According to WC, Al2SbAs [P4/mmm] (+2.4% uniaxial strain along [110]) has a volume of 21.2 Å³/atom.
According to MACE-MPA-0 (machine-learned potential), Bi<sub>4</sub>MnRu [P2/m, no. 10] (remark: not the ground state) has a shear modulus (Hill average) of 26.17 GPa, a Young's modulus (Hill average) of 68.25 GPa, a Poisson's ratio (Hill average) of 0.304, a longitudinal speed of sound in a polycrystal of 2.936 km/s, a transverse speed of sound in a polycrystal of 1.559 km/s and an elastic Debye temperature of 176.2 K.
At the MACE-MPA-0 (machine-learned potential) level, AsGe<sub>2</sub>PRu<sub>4</sub>Sr<sub>2</sub> [Amm2, no. 38] (+2% biaxial strain in (100), no Poisson relaxation) shows a lowest optical phonon at the zone centre (negative if imaginary) of 81.23 cm⁻¹.
At the PET-OMAD-S (machine-learned potential) level, BaSr3Ga4Si4 [P-6m2] shows an energy of formation of -0.49 eV/atom.
At the PBEsol level, LaSiSn<sub>2</sub>Zn [I4mm, no. 107] (using the LaZnAl<sub>2</sub>Si cell parameters) shows a resistivity times mean free path, ρλ (along c) of 16.62 10⁻¹⁶ Ω m².
According to DD-r2SCANH, YSc5WO12 [P1] (-2% biaxial strain in the (001) plane) has a calculated smallest direct gap of 5.443 eV.
At the PET-OMat-S (machine-learned potential) level, Al<sub>4</sub>AsP<sub>2</sub>Sb [P-4m2, no. 115] shows an elastic constant C44 of 47.44 GPa, a Poisson's ratio (Hill average) of 0.266, a Vickers hardness (empirical estimate) of 5.692 GPa, a longitudinal speed of sound in a polycrystal of 6.061 km/s, a transverse speed of sound in a polycrystal of 3.422 km/s and an elastic Debye temperature of 394.9 K.
At the r2SCAN level, IrCu [I41/amd] shows a resistivity from phonons at 300 K (in the basal plane) of 17.09 μΩ cm, a resistivity from phonons at 300 K (along c) of 23.79 μΩ cm, an electron-phonon coupling constant λ of 0.353 and an electrons' mean free path at 300 K of 5.442 nm.